DFT results

formula & symmetry & functional & result \\
\hline
BiSiAsO6 & #149 & DFT (r2SCAN) & density ρ 6.69 g/cm^3; decomposition energy (negative if stable) 64 meV atom⁻¹; cohesive energy (E_coh) 4.88 eV/atom \\
Li3CuMo2O8 (lithium copper molybdenum oxide) & #146 & r2SCAN+U & density ρ 3.52 g/cm^3; decomposition energy (negative if stable) 21 meV atom⁻¹ \\
Mg2HfTi2CN4 & R3m & DFT (PBEsol) & density ρ 6.31 g/cm^3; decomposition energy (negative if stable) 81 meV atom⁻¹; DOS at the Fermi level 0.07 per eV per atom \\
Cu3VO4 & C2/c & r2SCAN+U & density ρ 5.53 g/cm^3; decomposition energy (negative if stable) 36 meV atom⁻¹ \\
Ag2Nb2VO7F3 & P21 & DFT (r2SCAN) & density ρ 5.58 g/cm^3; cohesive energy (E_coh) 5.42 eV/atom \\
TiTa2C3 & P-3m1 & DFT (r2SCAN) & density ρ 11.42 g/cm^3; decomposition energy (negative if stable) 22 meV atom⁻¹; cohesive energy (E_coh) 8.07 eV/atom; DOS at the Fermi level 0.29 per eV per atom \\
Y2Pd6B (yttrium palladium boride) & #166 & DFT (r2SCAN) & density ρ 9.43 g/cm^3; cohesive energy (E_coh) 5.18 eV/atom; DOS at the Fermi level 0.333 per eV per atom \\
Pt4Ge & I4/m & DFT (r2SCAN) & density ρ 18.26 g/cm^3; decomposition energy (negative if stable) 153 meV atom⁻¹; cohesive energy (E_coh) 5.40 eV/atom; DOS at the Fermi level 0.80 per eV per atom \\
ScNiC2 (scandium nickel carbide) & #129 & DFT (r2SCAN) & density ρ 5.22 g/cm^3; decomposition energy (negative if stable) 18 meV atom⁻¹; cohesive energy (E_coh) 6.34 eV/atom; DOS at the Fermi level 0.42 per eV per atom \\
K2ZnSi (potassium zinc silicide) & #63 & DFT (r2SCAN) & density ρ 2.35 g/cm^3; decomposition energy (negative if stable) -1 meV atom⁻¹; cohesive energy (E_coh) 2.06 eV/atom \\
GeAs2O7 & C2 & r2SCAN+rVV10 & density ρ 4.85 g/cm^3; decomposition energy (negative if stable) 18 meV atom⁻¹; cohesive energy (E_coh) 4.45 eV/atom \\
Cs3AuI2 (cesium gold iodide) & #38 & r2SCAN+rVV10 & density ρ 5.10 g/cm^3; decomposition energy (negative if stable) 46 meV atom⁻¹; cohesive energy (E_coh) 2.76 eV/atom \\